Simulation summary

transition-state theory on HSE06-D3(BJ)//r2SCAN+rVV10 run on Cu2O(100) model of the Cu native oxide, with 5.6 bridging OH sites per nm², reaction O-H* + HfCl4 → O-HfCl3* + HCl at a full inhibitor layer of bis(dimethylamino)dimethylsilane (bound by SiMe2(NMe2)2 + H* → SiC4H12N* + C2H7N; 1.4 per nm²), 1.43 nm² surface unit cell, gas-phase pressure of 10 Pa (remark: not checked against measurements; with estimated vibrations) finished: Arrhenius E_a of the reaction from the adsorbed state at 250 °C = 1.12 eV, log10[k(250 °C)/s⁻¹] for the adsorbed precursor state reacting = 2.3, log10 k_r (reverse reaction, k_r in s⁻¹) at 250 °C = 11.3, base-10 logarithm of the reactive sticking coefficient, 250 °C = 0.0
transition-state theory on rev-vdW-DF2//r2SCAN+rVV10 run on model native oxide of W: a-WO3, 4.1 OH nm⁻², reaction MoCl5 → MoCl4* + Cl* at a full inhibitor layer of (dimethylamino)trimethylsilane (bound by SiMe3(NMe2) + H* → SiC3H9* + C2H7N; 2.7 per nm²), less one molecule per cell,, 1.46 nm² surface unit cell, gas-phase pressure of 10 Pa (remark: not checked against measurements; from a constrained structure, not a true saddle; one patch of a glass that a learned potential made; with estimated vibrations) finished: Arrhenius E_a of the reaction from the adsorbed state at 400 °C = 0.37 eV, log10[k(400 °C)/s⁻¹] for the adsorbed precursor state reacting = 10.5, log10 k_r (reverse reaction, k_r in s⁻¹) at 400 °C = 10.2, log10 of the forward rate per site in s⁻¹ at 400 °C, ignoring the reverse reaction = 1.9
transition-state theory on r2SCAN+rVV10 run on amorphous HfO2 film surface with an areal OH density of 6.7/nm², reaction [C5HF6O2]* + HfCp(NMe2)3 → NMe2* + [C5HF6O2]Hf(C5H5)(NMe2)2* (HfCp(NMe2)3 = (cyclopentadienyl)tris(dimethylamido)hafnium) at a full inhibitor layer of hexafluoroacetylacetone (enol) (bound by Hhfac + OH* → C5HO2F6* + H2O; 2.5 per nm²), 1.19 nm² surface unit cell, gas-phase pressure of 10 Pa (remark: not checked against measurements; from a constrained structure, not a true saddle; one patch of a glass that a learned potential made; with estimated vibrations) finished: Arrhenius E_a of the reaction from the adsorbed state at 250 °C = 3.96 eV, log10 of the prefactor of the reaction from the adsorbed state in s⁻¹ at 250 °C = 8.1, log10[k(250 °C)/s⁻¹] for the adsorbed precursor state reacting = -30.0, base-10 logarithm of the reactive sticking coefficient, 250 °C = -43.1
transition-state theory on optB88-vdW//r2SCAN+rVV10 run on Mo (110), bare, reaction Si(nPr)(OMe)3 → SiC5H13O2* + CH2O* + H* (in which further bonds part too; Si(nPr)(OMe)3 = trimethoxy(propyl)silane), 1.12 nm² surface unit cell, gas-phase pressure of 10 Pa (remark: r2SCAN+rVV10 missed its lab check on sticking probabilities; the adsorbed molecule has a nearly broken bond; with estimated vibrations) finished: Arrhenius E_a of the reaction from the adsorbed state at 250 °C = 0.38 eV, log10[k(250 °C)/s⁻¹] for the adsorbed precursor state reacting = 9.6
transition-state theory on ωB97M-V//r2SCAN+rVV10 run on amorphous Al2O3 with 7.2 OH per nm², reaction Ru(tmm)(CO)3 → Ru(tmm)(CO)2* + CO (Ru(tmm)(CO)3 = tricarbonyl(trimethylenemethane)ruthenium) at a full inhibitor layer of (dimethylamino)trimethylsilane (bound by SiMe3(NMe2) + H* → SiC3H9* + C2H7N; 2.7 per nm²), less one molecule per cell,, 1.11 nm² cell, gas at 10 Pa (remark: not checked against measurements; one patch of a glass that a learned potential made; the slab has a lower form; with estimated vibrations) finished: Arrhenius E_a of the reaction from the adsorbed state at 250 °C = 1.48 eV, log10[k(250 °C)/s⁻¹] for the adsorbed precursor state reacting = -1.2, log10 k_r (reverse reaction, k_r in s⁻¹) at 250 °C = 10.8, base-10 logarithm of the reactive sticking coefficient, 250 °C = -11.7
transition-state theory on rev-vdW-DF2//r2SCAN+rVV10 run on amorphous Si3N4 with 4.3 NH2 and 4.3 NH per 100 Å² of surface, reaction N-H* + HfCl4 → N-HfCl3* + HCl at a full inhibitor layer of benzenethiol (bound by PhSH + NH2* → C6H5S* + NH3; 3.4 per nm²), less one molecule per cell,, 1.16 nm² surface unit cell, gas-phase pressure of 10 Pa (remark: not checked against measurements; its edge-sharing tetrahedra may be unusually reactive; one patch of a glass that a learned potential made; the slab has a lower form; with estimated vibrations) finished: Arrhenius E_a of the reaction from the adsorbed state at 250 °C = 1.49 eV, log10[k(250 °C)/s⁻¹] for the adsorbed precursor state reacting = -1.3, log10 k_r (reverse reaction, k_r in s⁻¹) at 250 °C = 6.9, −k_B d ln k_des/d(1/T) of the gaseous product at 250 °C = 0.35 eV, log10(k_des/s⁻¹) of the gaseous product at 250 °C = 12.4, base-10 logarithm of the reactive sticking coefficient, 250 °C = -9.1
transition-state theory on optB88-vdW//r2SCAN+rVV10 run on bare TiN(100) surface, reaction Ru(dmbd)(CO)3 → Ru(dmbd)(CO)2* + CO* (Ru(dmbd)(CO)3 = tricarbonyl(2,3-dimethylbutadiene)ruthenium) at a full inhibitor layer of pyridine (bound by pyridine → C5H4N* + ½ H2; 4.5 per nm²), less one molecule per cell,, 1.78 nm² surface unit cell, gas-phase pressure of 10 Pa (remark: not checked against measurements; its electronic state is in doubt; with estimated vibrations) finished: Arrhenius E_a of the reaction from the adsorbed state at 250 °C = 1.39 eV, log10[k(250 °C)/s⁻¹] for the adsorbed precursor state reacting = -1.5, log10 of the forward rate per site in s⁻¹ at 250 °C, ignoring the reverse reaction = -10.9
transition-state theory on optB88-vdW//r2SCAN+rVV10 run on amorphous TiO2 film surface with an areal OH density of 4.1/nm², reaction O-H* + MoCl5 → O-MoCl4* + HCl at a full inhibitor layer of acetic acid (bound by AcOH + OH* → C2H3O2* + H2O; 4.1 per nm²), less one molecule per cell,, 1.46 nm² surface unit cell, gas-phase pressure of 10 Pa (remark: not checked against measurements; from a constrained structure, not a true saddle; one patch of a glass that a learned potential made; with estimated vibrations) finished: Arrhenius E_a of the reaction from the adsorbed state at 400 °C = 0.19 eV, log10[k(400 °C)/s⁻¹] for the adsorbed precursor state reacting = 11.8, base-10 logarithm of the reactive sticking coefficient, 400 °C = 0.0
transition-state theory on rev-vdW-DF2//r2SCAN+rVV10 run on bare Ru(0001), reaction SiMe2(NMe2)2 → C6H17N2Si* + H* (by C-H scission; SiMe2(NMe2)2 = bis(dimethylamino)dimethylsilane), 1.01 nm² cell, gas at 10 Pa (remark: this method missed its lab check on sticking probabilities) finished: Arrhenius E_a of the reaction from the adsorbed state at 250 °C = 0.14 eV, log10[k(250 °C)/s⁻¹] for the adsorbed precursor state reacting = 10.9, log10 k_r (reverse reaction, k_r in s⁻¹) at 250 °C = 5.0, base-10 logarithm of the reactive sticking coefficient, 250 °C = 0.0
transition-state theory on rev-vdW-DF2//r2SCAN+rVV10 run on amorphous SiO2 film surface with an areal OH density of 4.1/nm², reaction C6H4N3* + H2 → benzotriazole + H* at a full inhibitor layer of benzotriazole (bound by benzotriazole + OH* → C6H4N3* + H2O; 2.1 per nm²), 1.45 nm² surface unit cell, gas-phase pressure of 10 Pa (remark: r2SCAN+rVV10 missed its lab check on layers' densities and losses; one patch of a glass that a learned potential made; the slab has a lower form) finished: Arrhenius E_a of the reaction from the adsorbed state at 250 °C = 1.56 eV, log10[k(250 °C)/s⁻¹] for the adsorbed precursor state reacting = -5.6, log10 k_r (reverse reaction, k_r in s⁻¹) at 250 °C = 0.3, −k_B d ln k_des/d(1/T) of the gaseous product at 250 °C = 0.65 eV, log10(k_des/s⁻¹) of the gaseous product at 250 °C = 11.0, base-10 logarithm of the reactive sticking coefficient, 250 °C = -17.9
transition-state theory on rev-vdW-DF2//r2SCAN+rVV10 run on W (110), bare, reaction aniline → NHPh* + H* (by N-H scission), 1.13 nm² surface unit cell, gas-phase pressure of 10 Pa (remark: this method missed its lab check on sticking probabilities) finished: Arrhenius E_a of the reaction from the adsorbed state at 250 °C = 0.73 eV, log10[k(250 °C)/s⁻¹] for the adsorbed precursor state reacting = 6.4, log10 k_r (reverse reaction, k_r in s⁻¹) at 250 °C = 3.0, base-10 logarithm of the reactive sticking coefficient, 250 °C = 0.0
transition-state theory on HSE06-D3(BJ)//r2SCAN+rVV10 run on amorphous Ta2O5 film surface with an areal OH density of 4.7/nm², reaction [C4H9O3P]H* + Ru(EtCp)2 → [C4H9O3P]Ru(EtCp)* + EtCpH (Ru(EtCp)2 = bis(ethylcyclopentadienyl)ruthenium) at a full inhibitor layer of butylphosphonic acid (bound by BuPO3H2 + OH* → PC4H10O3* + H2O; 4.7 per nm²), less one molecule per cell,, 1.27 nm² surface unit cell, gas-phase pressure of 10 Pa (remark: not checked against measurements; from a constrained structure, not a true saddle; one patch of a glass that a learned potential made; the reference layer relaxed to a lower form; the slab has a lower form; with estimated vibrations) finished: Arrhenius E_a of the reaction from the adsorbed state at 250 °C = 1.21 eV, log10[k(250 °C)/s⁻¹] for the adsorbed precursor state reacting = 0.4, base-10 logarithm of the reactive sticking coefficient, 250 °C = -17.3
transition-state theory on optB88-vdW//r2SCAN+rVV10 run on Cu (111), bare, reaction [C4H9O3P]H* + RuCp2 → [C4H9O3P]Ru(C5H5)* + CpH (RuCp2 = bis(cyclopentadienyl)ruthenium) at a full inhibitor layer of butylphosphonic acid (bound by BuPO3H2 → PC4H10O3* + ½ H2; 5.4 per nm²), less one molecule per cell,, 1.48 nm² surface unit cell, gas-phase pressure of 10 Pa (remark: not checked against measurements; a higher saddle may lie on the way; from a constrained structure, not a true saddle; the reference layer relaxed to a lower form; with estimated vibrations) finished: Arrhenius E_a of the reaction from the adsorbed state at 250 °C = 3.20 eV, log10[k(250 °C)/s⁻¹] for the adsorbed precursor state reacting = -18.1, log10 k_r (reverse reaction, k_r in s⁻¹) at 250 °C = 3.7, log10 of the forward rate per site in s⁻¹ at 250 °C, ignoring the reverse reaction = -25.2
transition-state theory on HSE06-D3(BJ)//r2SCAN+rVV10 run on AlN(0001), with NH2 on three in four of the top Al atoms and NH3 on the rest, reaction N-H* + MoCl5 → N-MoCl4* + HCl, 1.00 nm² cell, gas at 10 Pa (remark: r2SCAN+rVV10 missed its lab check on sticking probabilities; a lower path may exist; a proton moves first, over the path's highest saddle; includes a surface proton's move; other bonds change too; the polar slab has an unscreened field) finished: Arrhenius E_a of the reaction from the adsorbed state at 250 °C = 0.73 eV, log10[k(250 °C)/s⁻¹] for the adsorbed precursor state reacting = 6.6